According to PBEsol on HSE06 geometries, the H_{i}–Si_{Hf} pair in tetragonal HfSiO4 in I41/amd (charge 0, spin 1/2, about C1 symmetry, nucleus: Si with 3 O at 1.68 to 1.74 Å, part of the defect and with the most spin) (remark: this charge is never the stable one; the isotropic part lacks core polarization) has a ²⁹Si Fermi contact term of -1944 MHz and an anisotropic ²⁹Si hyperfine constant b (A∥ = a + 2b) of -51.1 MHz.

At the r²SCAN+rVV10 level, the etch step *Zr + *NH2 + HF(g) → *Zr-F + NH3(g) (HF turning NH2 into NH3; once the site has reacted with 2 HF) on bare ZrN(100) (1.36 nm² cell) shows a Zr-F separation at the saddle point (bond formed in the reaction) of 2.48 angstrom, a N-H separation at the saddle point (bond formed in the reaction) of 1.92 angstrom, an interatomic F-H distance in the activated complex (bond cleaved by the reaction) of 0.96 angstrom, a N-Zr distance at the transition state, a bond that the reaction breaks, shorter of two of 2.29 angstrom, a N-Zr interatomic distance at the saddle point, longer of two bonds the reaction breaks of 2.39 angstrom and a ν_imag of the transition state (lower bound) of 401 cm^-1.

According to DD-RSH-CAM, a Ba_{Al} center in monoclinic Al3YN4 in Cm (chemically ordered alloy, 2a site, 4 N neighbors, mean bond length 1.96 Å) (remark: the carriers may be the host's own; a charge may not be stable; a further charge may be stable; this method missed its lab check) has an upper limit of the stable charge-state range of 1 e.

At the RPBE//r²SCAN+rVV10 level, the etch step (*Si)(*SiH)2Si(OH) + OH(g) → (*SiH)2Si(OH)2 + *Si• (OH• breaking the Si-Si back bond) on Si(110) with one H on each top Si atom (lateral cell area of 1.25 nm²) (remark: not checked against measurements) shows a ΔE from the separated reactants to the product of -2.18 eV.

At the optB88-vdW//rev-vdW-DF2 level, the reaction Ru(CH2CHCHCH2)(PhEt)* → Ru(CH2CHCHCH)(PhEt)* + H* on Ru(10-11) (PhEt: ethylbenzene) (remark: the same calculation in rev-vdW-DF2 missed its lab check) shows a saddle-point energy with respect to the gaseous reactant of -4.45 eV.

At the ωB97M-V/SMD//B3LYP-D4 with no outer waters level, the reaction [Rh(H2O)6]³⁺ + C2H7NO ⇌ [Rh(C2H7NO)(H2O)4]³⁺ + 2 H2O in aqueous solution (ligand, in any protonation state: ethanolamine) (remark: this method missed its lab check; the method's mean absolute error on like measurements is 9.3 log units; a structure keeps a stray imaginary mode) shows a base-10 logarithm of the binding constant K at 25 °C of 18.2 and a standard free energy of reaction (ΔG°_r, 25 °C) of -103.8 kJ/mol.

According to HSE06, the Mg_{Si}–Mg_{Si} pair in alpha-quartz SiO2 (charge -1, spin 1/2, about C1 symmetry, nucleus: O with 1 Si at 1.56 Å and 1 Mg at 1.88 Å, 2.49 Å from the atom with the most spin) has a local p-channel spin population (PAW-sphere projection) of 0.029 electrons.

At the collision-limit rate theory on r²SCAN-D4//ωB97X-D3(BJ) (ωB97X-V for some structures) level, the protolytic cleavage of a ligand from MoCl5 by CH3C(O)OH yielding Mo(CH3C(O)O)Cl4 and HCl in the gas phase (remark: the same calculation in ωB97M-V missed its lab check on rates; no saddle was found, and the real rate may be far lower) shows an upper bound on log10 k_HPL at 100 °C (k in cm³/molecule/s) of -9.5, an upper bound on log10 k_HPL at 200 °C (k in cm³/molecule/s) of -9.5, an upper bound on log10 k_HPL at 300 °C (k in cm³/molecule/s) of -9.4 and an upper bound on log10 k_HPL at 400 °C (k in cm³/molecule/s) of -9.4.

According to PW6B95-D3(BJ)//ωB97X-D3(BJ), the gas-phase reaction Ru(C2H5)Cp(CO)2 + Si(OH)(OSiH3)3 → Ru(C2H5)(OH)(CO)2 + Si(OSiH3)3(cyclo[CHCHCHCHCH]) (second reactant: a molecular model of a lone silanol; surface modeled: silica) (remark: not checked against measurements; another of the model's groups binds in the highest saddle, which may lie too low) has an enthalpy of the singlet transition state for step 2 of 2 relative to the separated reactants at 298 K of 176.3 kJ/mol.

At the HSE06 level, a Mo_{i} center in α-GaN (charge +3, spin 3/2, about Cs symmetry, nucleus: N with 4 Ga at 2.02 to 2.07 Å and 1 Mo at 2.19 Å, 2.19 Å from the atom with the most spin, mean of 2 alike) shows a local p-channel spin population (PAW-sphere projection) of 0.054 electrons.

At the RPBE//rev-vdW-DF2 level, SiH3Br* → SiH3* + Br* on Mo(110) (remark: the path may rise further; it probably has a faster way to split; only an estimate, as no saddle converged) shows a forward barrier Ea,fwd, referenced to the adsorbed reactant of 0.17 eV and a saddle-point energy with respect to the gaseous reactant of -1.67 eV.

At the PBEsol on HSE06 geometries level, the H_{i}–v_{Al} pair in θ-Al2O3 (charge -1, spin 1/2, on the Al site with 4 O at a mean 1.77 Å, about Cs symmetry, nucleus: Al with 4 O at 1.75 to 1.80 Å, 3.13 Å from the atom with the most spin, mean of 2 alike) (remark: the isotropic part lacks core polarization) shows an isotropic component of the aluminum-27 hyperfine interaction of -1.30 MHz and a ²⁷Al anisotropic hyperfine constant b (A∥ = a + 2b) of 0.50 MHz.

At the optB88-vdW//rev-vdW-DF2 level, adsorbed SiH2I2 on the mixed Ru/Si-terminated (110) surface of CsCl-type RuSi with a precoverage of 7.2 Cl atoms per nm² (simulation cell of 0.97 nm² in the surface plane) (remark: the same calculation in rev-vdW-DF2 missed its lab check on clean surfaces; the layer rearranges into a higher form than its reference, and a lower one may exist; an adsorbed state may be short-lived) shows an adsorbate binding energy (negative = attractive) of -0.82 eV.

At the rev-vdW-DF2 level, the surface reaction CH2CHCCCHCHC* + O* ⟶ CHCHCCCHCHC* + OH* on the Ir(100) slab (remark: this method missed its lab check) shows an activation energy relative to the separately adsorbed reactants of 1.10 eV.

According to TASK on r²SCAN geometries, ZnTe (F-43m) with Br on 3.12% of the Te sites (5.6×10²⁰ cm⁻³) (periodic array of neutral dopants, at the undoped r2SCAN+rVV10 lattice, no spin-orbit coupling) (remark: not checked against measurements) has a computed bandgap of the undoped material of 2.639 eV.

According to r2SCAN, Mn segregant at the coincidence interface between Mo(110) and β-Si3N4(0001) (interfacial solute density of one atom per 1.05 nm², 15:2 surface cells in coincidence at 19.5°, Si3N4 side strained by 3.6% and 1.5%) (remark: this method missed its lab check; an idealized interface, with no sites tried inside the Si3N4; the fracture surfaces are metastable; the parted face has a broken bond, near which the guest sits; includes a transfer of charge that parted faces wouldn't have) has a change in Griffith work of interfacial separation per solute atom (Rice-Wang, negative if embrittling), solute on the Si3N4 fracture surface of -2.00 eV and a ΔW_sep (solute on the Si3N4 fracture surface) of -0.30 J/m^2.

According to DD-PBE0 on HSE06 geometries, the Zn_{Ga}–Fe_{Ga} pair in monoclinic Ga2O3 (charge +2, spin 3, on the Ga site with 4 O at a mean 1.84 Å and the Ga site with 6 O at a mean 2.00 Å, about C1 symmetry, nucleus: Fe with 6 O at 1.78 to 2.16 Å, part of the defect and with the most spin) (remark: the ground state is unsure) has a Voronoi atomic spin population ρ of 3.629 electrons.

At the TASK on r²SCAN geometries level, InP (space group F-43m) doped with 6.1×10²⁰ cm⁻³ Ca occupying 3.12% of the In sublattice (neutral dopant repeated periodically, cell clamped at the dopant-free r2SCAN+rVV10 lattice, SO coupling ignored) (remark: not checked against measurements) shows a computed bandgap of the undoped material of 1.814 eV.

According to LAK on r²SCAN geometries, an O atom (bonded to 3 In and 1 Zn; to 2 In and 1 Zn without the defect; 2.62 Å from the defect) at an O vacancy with one H 2.9 Å away (charge -1; as H on metal; the missing O was bonded to 1 In, 1 Ga and 2 Zn; the metals nearest to the vacant site are Ga at 1.7 Å, In at 1.9 Å, Zn at 2.2 Å, Zn at 2.3 Å and In at 3.6 Å) in amorphous indium gallium zinc oxide with an atomic ratio of In:Ga:Zn = 3:2:1 (remark: such values missed their lab check; a learned potential made the glass; it may ionize in a larger cell; metals trap two of the electrons, and in HSE06 such forms are almost never as stable as charge +1; the sign means little, as η is near 1) has a C_Q(¹⁷O) of -1.72 MHz.

According to r²SCAN with a full core hole, an O atom (neighbours Ga at 1.91 Å (which has 5 O), Ga at 1.97 Å (5 O), In at 2.12 Å (6 O)) in amorphous In-Ga-Zn oxide (In:Ga:Zn = 1:4:1) (defect-free, quenched sample 8, 1 eV broadening, energy scale calibrated to ZnO's measured peak) (remark: such values missed their lab check; a learned potential made the glass) has an oxygen K-edge photoabsorption onset (defined by σ reaching 0.25 Mb) of 532.21 eV, an O K-edge absorption centroid position in the 528–548 eV window of 538.80 eV, an oxygen K-edge absorption peak energy (1st of 4 peaks) of 533.9 eV, a photon energy of O K-edge absorption peak 2 of 4 of 536.4 eV, an energy position of peak 3 of 4 in the O K-edge absorption spectrum of 541.8 eV and an energy position of peak 4 of 4 in the O K-edge X-ray absorption near-edge structure of 545.3 eV.

According to BEEF-vdW on rev-vdW-DF2 geometries, an ordered monolayer of the thiol C18H38S (R-SH → RS* + H*, R = octadecyl, H* on a surface anion) on bare tetragonal SrTiO3(001), TiO2-ended (packing density 3.3 molecules/nm², 1 per supercell) (remark: this kind of calculation missed its lab check; such changes were mostly too negative) has a work function shift ΔΦ on coating (vacuum-level step, excluding band bending) of 0.23 eV.

At the r²SCAN on HSE06 geometries level, the v_{O}–Zn_{Sn} pair in rutile SnO2 (charge +1, spin 1/2, about Cs symmetry, nucleus: Sn with 6 O at 2.02 to 2.15 Å, 2.15 Å from the atom with the most spin) shows a Voronoi atomic spin population ρ of -0.007 electrons.

According to LAK on r²SCAN geometries, an O atom (bonded to 2 In and 1 Zn; 3.24 Å from the defect) at an O vacancy (charge +2; the missing O was bonded to 2 In and 2 Zn; nearest metals Zn at 1.9 Å, In at 1.9 Å, Zn at 2.0 Å, In at 2.5 Å and Zn at 3.0 Å) in In-Zn-O in the amorphous phase (In:Zn at. ratio 1:2) (remark: such values missed their lab check; a learned potential made the glass) has a C_Q(¹⁷O) of 3.62 MHz.

At the r²SCAN+rVV10//rev-vdW-DF2 level, the decomposition of NbF5* to NbF4* + F* over silicon-terminated NbSi2(10-12) with preadsorbed iodine (5.2 atoms/nm²) (simulation cell of 1.53 nm² in the surface plane) (remark: the same calculation in rev-vdW-DF2 missed its lab check on clean surfaces' barriers; the saddle is mainly another motion than the bond's breaking) shows a forward barrier Ea,fwd, referenced to the adsorbed reactant of 0.43 eV.